Computed values

| Formula | Space group | System | Theory | Remark | Result |
|---|---|---|---|---|---|
| monoclinic Mo5C2 | C2/c, monoclinic | S_i defect | DFT (r2SCAN) | - | E_b of one added S atom -1.43 eV; relaxation volume of one S interstitial 15.8 Å^3; difference in total cell magnetic moment (with minus without one interstitial S atom) 0.00 μ_B |
| tetragonal Zr2TaC3 | I4/mmm, tetragonal | S_i defect | DFT (r2SCAN) | with one C atom pushed out of its site, with the framework broken | E_b of one added S atom -2.88 eV |